First-principles data

compound & functional & Se-C distance to the leaving ligand in the reactant [Å] & total Wiberg-Mayer bond order to the leaving ligand & relaxed force constant of the bond that breaks [N/m] & Bader charge on the leaving ligand in the reactant [e] & electronic dissociation energy to unrelaxed fragments [kJ/mol] \\
\hline
gas-phase reaction SeH(iPr) → SeH + iPr & PBE0-D3(BJ) & 1.971 & 0.97 & 226 & -0.01 & 301 \\
gas-phase reaction SePh2 → SePh + Ph & PBE0-D3(BJ) & 1.911 & 1.00 & 286 & -0.14 & 320 \\